Simulation summary

crystal, symmetry, method, K0 [GPa]
Y2P, "P4/nmm, tetragonal", HSE06 hybrid DFT, 78